First-principles data

non-crystalline Al2O3 on top of a single MoS2 monolayer, added S atom (bonded to 1 S at 2.02 Å and 1 Al at 2.41 Å with an angle of 120°; 0.6 Å into the amorphous Al2O3 from the interface) at S on O's site (charge +2; 0.6 Å into the amorphous Al2O3 from the interface) in a stack | HSE06 on HSE06+D3(BJ) geometries (remark: one small model of the interface; includes a wider rearrangement of the stack; atoms move off their sites) | intrinsic-atomic-orbital (IAO) charge of S (ground state) -0.21 e
amorphous Al2O3 on amorphous InGaZn4O7, added S atom (bonded to 3 O at 1.47 to 1.59 Å; 0.9 Å into the amorphous Al2O3 from the interface) at an O vacancy with added S (charge +6; 0.9 Å into the amorphous Al2O3 from the interface) in a stack | HSE (remark: one small model of the interface; includes a wider rearrangement of the stack; an unsure alignment; atoms move off their sites; the passivant doesn't stay bonded at the defect) | intrinsic-atomic-orbital (IAO) charge of S (ground state) 1.66 e